Calculated properties

Within DFT-HSE06, a Ge dangling bond back-bonded to three Ge atoms near the SiO2/Ge(001) interface (distance from interface 2 into the Ge: 1.0 Å) (remark: one site in one model; one charge is only metastable; this method failed its lab check on Si and SiC) is found to have a (+1/0) charge transition level above the Ge VBM of -0.45 eV, a (+1/0) charge transition level below the CBM of Ge of 1.12 eV, a +1/0 CTL referenced to the VBM of amorphous SiO2 of 3.31 eV, a separation between the amorphous SiO2 conduction-band edge and the +1/0 trap level, E_C − E_t of 4.16 eV, a (0/-1) charge transition level above the Ge VBM of -0.07 eV and a (0/-1) charge transition level below the CBM of Ge of 0.74 eV.